First-principles data

C on Hf's site near the interface of monoclinic HfO2(001) on amorphous SiO2, 0.4 Å into monoclinic HfO2 from interface 2, site bonded to 7 O / HSE06 (remark: one site in one model) / M_tot (spin) for charge state -1 1 μ_B / d(C–O), shortest bond of the C atom, q = -1 1.237 Å / IAO charge of the C atom, charge state -1 0.78 e / Hirshfeld spin on the main spin-bearing atom, Hf, q = -1 0.44 μ_B
O vacancy decorated with 2 H atoms in the interfacial region of SiO2 on the polar faces of GaN, interface 1 between GaN (Ga face, (0001)) and amorphous SiO2, 2.5 Å into the SiO2 / HSE06 (remark: one site in one model; the defect moves or rebonds away from this site) / M_tot (spin) for charge state +2 0.00 μ_B
interstitial H near the interface of HfO2/SiO2 on Si(001), 2.8 Å into the amorphous SiO2 from interface 3, the second interface of SiO2 with HfO2, bonded to 1 O at charge +1, bonded to 1 Hf at charge -1 / HSE06 (remark: one site in one model) / M_tot (spin) for charge state +1 0.00 μ_B / d(H–O), shortest bond of the H atom, q = +1 0.976 Å / IAO charge of the H atom, charge state +1 0.40 e
Cl-decorated V_S near the interface between amorphous SiO2 and monolayer MoS2, 1.5 Å from interface 1 in monolayer MoS2 / HSE06+D3(BJ) (remark: one site in one model) / M_tot (spin) for charge state -1 2 μ_B / d(Cl–Mo), shortest bond of the Cl atom, q = -1 2.491 Å / IAO charge of the Cl atom, charge state -1 -0.32 e / Hirshfeld spin on the main spin-bearing atom, Mo, q = -1 0.76 μ_B
N dangling bond (backed by two Si) near the interface of Si3N4 on GaN(1-100), 1.5 Å into the a-Si3N4 from interface 1 / HSE06 (remark: one site in one model) / M_tot (spin) for charge state -1 0.00 μ_B / d(N–Si), shortest bond of the N atom, q = -1 1.601 Å / IAO charge of the N atom, charge state -1 -1.19 e
F_S defect in freestanding single-layer 2H-WS2 at +2% biaxial strain / HSE06 (remark: such sites, shapes and spins missed their lab check) / net spin polarization N_↑ − N_↓ in the +1 charge state 0.0 μ_B / separation between the F atom and its closest neighbour, W, for q = +1 2.23 Å / Bader charge on F (q = +1) -0.74 e / net spin polarization N_↑ − N_↓ in the 0 charge state 1 μ_B / separation between the F atom and its closest neighbour, W, for q = 0 2.14 Å / Bader charge on F (q = 0) -0.75 e
V_O + 2 N (replacing 2 O beside the vacancy) near the a-InGaZnO4/a-SiO2 interface (model no. 2), 1.3 Å into the a-InGaZnO4 from interface 2 / HSE06 (remark: one site in one model; the defect moves or rebonds away from this site; a broken-symmetry spin state) / M_tot (spin) for charge state +4 0.00 μ_B / Hirshfeld spin on the main spin-bearing atom, N, q = +4 0.54 μ_B
one H atom on a free-standing h-BN sheet, one layer thick, with a Stone–Wales bond-rotation defect, where it lands from below, the relaxed defect's two sides differing and one being called the upper / rev-vdW-DF2 on r²SCAN+rVV10 geometries (remark: the atom heals the defect) / total m_spin 1 μ_B
near-interface V_O plus F for SiO2 on Si(001) (interface model 3), 1.8 Å into the a-SiO2 from interface 1 / HSE06 (remark: one site in one model; its depth differs with its charge) / M_tot (spin) for charge state -1 0.00 μ_B / d(F–Si), shortest bond of the F atom, q = -1 1.588 Å / IAO charge of the F atom, charge state -1 -0.55 e
interstitial O near the interface of amorphous Al2O3 on amorphous In3GaZn2O8, 2.2 Å into the amorphous Al2O3 from interface 1, bonded to 1 Al + 1 In + 1 O at charge +2, bonded to 2 Al + 1 In at charge -2 / HSE06 (remark: one site in one model) / M_tot (spin) for charge state +2 0.00 μ_B / d_min of the O atom (bond to O, q = +2) 1.398 Å / IAO charge of the O atom, charge state +2 -0.38 e
Na interstitial defect near the interface between SiO2 and the underlying Si3N4, within amorphous Si3N4, 4.4 Å off interface 2, attached to 4 N in charge state q = +1, to 4 N in charge state q = -1 / HSE06 (remark: one site in one model) / M_tot (spin) for charge state +1 0.00 μ_B / d(Na–N), shortest bond of the Na atom, q = +1 2.302 Å / IAO charge of the Na atom, charge state +1 0.81 e
single H atom on free-standing single-layer 1H-WSe2 with a monovacancy in the upper Se plane, activated complex for permeation / HSE06-D3(BJ) on r²SCAN+rVV10 geometries (remark: the highest hop lies on one face, not in the crossing) / total m_spin 1 μ_B / largest antiparallel atomic moment, magnitude in the PAW sphere 0.09 μ_B / magnitude of the largest atomic moment in its PAW sphere 0.48 μ_B / calculated E_LUMO − E_HOMO at Γ (80 sheet atoms per periodic cell) 1.04 eV
interstitial H close to the interface of a nitrided SiO2 layer on 4H-SiC(11-20), 3.7 Å from interface 1 inside 4H-SiC, 1 C + 1 Si bonds in charge state +1, 3 Si bonds in charge state -1 / HSE06 (remark: one site in one model) / M_tot (spin) for charge state 0 1 μ_B / d(H–C), shortest bond of the H atom, q = 0 1.084 Å / IAO charge of the H atom, charge state 0 0.12 e / Hirshfeld spin on the main spin-bearing atom, Si, q = 0 0.29 μ_B
Pt on Si's site with added H near the interface of SiO2 on Si0.75Ge0.25(001) strained to Si, 3.4 Å into the Si0.75Ge0.25 from interface 1 / HSE06 (remark: one site in one model) / M_tot (spin) for charge state -2 1 μ_B / Hirshfeld spin on the main spin-bearing atom, Pt, q = -2 0.24 μ_B
Si on Hf's site near the interface of amorphous HfO2 on amorphous In3GaZn2O8, 0.2 Å into the amorphous In3GaZn2O8 from interface 1, at a site bonded to 6 O / HSE06 (remark: one site in one model) / M_tot (spin) for charge state 0 0.00 μ_B / d(Si–O), shortest bond of the Si atom, q = 0 1.635 Å / IAO charge of the Si atom, charge state 0 1.63 e
a Ge vacancy near the interface of SiO2 on Ge(001), 2.0 Å into the Ge from interface 1, at a site bonded to 4 Ge / HSE06 (remark: one site in one model) / M_tot (spin) for charge state -2 0.00 μ_B / shortest Ge-Ge distance across the vacancy in charge state -2 2.91 Å
interstitial H in the near-interface region of the Al2O3/Al0.25Ga0.75N(0001) system, interface 2: amorphous Al2O3 on the (000-1) N-terminated face of Al0.25Ga0.75N, site 4.6 Å into the Al2O3, bonded to 1 O at q = +1, to 1 Al at q = -1 / HSE06 (remark: one site in one model) / M_tot (spin) for charge state -1 0.00 μ_B / d(H–Al), shortest bond of the H atom, q = -1 1.756 Å / IAO charge of the H atom, charge state -1 -0.29 e
indium vacancy near the Al2O3/In0.5Ga0.5As(110) interface, 2.6 Å into In0.5Ga0.5As from interface 2, lower (110) face of In0.5Ga0.5As against Al2O3, site bonded to 4 As / HSE06 (remark: one site in one model; the defect moves or rebonds away from this site; a charge may be bound only by the small cell) / M_tot (spin) for charge state -3 0.00 μ_B / shortest As-As distance across the vacancy in charge state -3 3.47 Å
arsenic vacancy near the interface between Al2O3 and Ga-terminated GaAs(001), 1.7 Å from interface 1 toward the GaAs bulk, top cation-terminated (001) GaAs/Al2O3 boundary, bonds to 4 Ga / HSE06 (remark: one site in one model; the defect moves or rebonds away from this site) / M_tot (spin) for charge state 0 1 μ_B / shortest Ga-Ga distance across the vacancy in charge state 0 2.38 Å / Hirshfeld spin on the main spin-bearing atom, As, q = 0 0.18 μ_B
regular Hf atom (as a self-trapping site) near the interface of HfO2/SiO2 on Si0.75Ge0.25(001) strained to Si, 0.7 Å into the amorphous SiO2 from interface 2, the first interface of SiO2 with HfO2, at a site bonded to 5 O / HSE06 (remark: one site in one model) / M_tot (spin) for charge state 0 0.00 μ_B
Au adatom on freestanding monolayer 2H-WSe2 under 2% biaxial tensile strain / HSE06 (remark: such sites, shapes and spins missed their lab check) / net spin polarization N_↑ − N_↓ in the +1 charge state 0.0 μ_B / separation between the Au atom and its closest neighbour, Se, for q = +1 2.38 Å / perpendicular height of the Au atom above the sheet's outermost atomic plane for q = +1 2.27 Å / Bader charge on Au (q = +1) 0.21 e / net spin polarization N_↑ − N_↓ in the 0 charge state 1 μ_B / separation between the Au atom and its closest neighbour, Se, for q = 0 2.58 Å
interstitial H near the interface of pseudomorphic Si on Si0.75Ge0.25(001), depth 6.8 Å in Si (interface 1), bonded to 2 Si in charge state +1 and to 1 Si in charge state -1 / HSE06 (remark: one site in one model; its depth differs with its charge) / M_tot (spin) for charge state +1 0.00 μ_B / d(H–Si), shortest bond of the H atom, q = +1 1.590 Å / IAO charge of the H atom, charge state +1 -0.14 e
N vacancy near the SiO2/polar-Al0.25Ga0.75N interfaces, 0.7 Å into the Al0.25Ga0.75N from interface 2, the N face, (000-1), of Al0.25Ga0.75N against SiO2, at a site bonded to 1 Al + 2 Ga + 1 Si / HSE06 (remark: one site in one model; the defect moves or rebonds away from this site; its rebonding leaves an atom further out short of a bond) / M_tot (spin) for charge state +2 1 μ_B / d_min(Si-Al) across the vacancy, q = +2 3.07 Å / Hirshfeld spin on the main spin-bearing atom, Si, q = +2 0.55 μ_B
interstitial O near the interface of Al2O3 on GaN(0001), 3.8 Å into the amorphous Al2O3 from interface 1, the Ga face, (0001), of GaN against Al2O3, bonded to 2 Al + 1 O at charge 0, bonded to 3 Al at charge -2 / HSE06 (remark: one site in one model) / M_tot (spin) for charge state -2 0.00 μ_B / d(O–Al), shortest bond of the O atom, q = -2 1.726 Å / IAO charge of the O atom, charge state -2 -0.94 e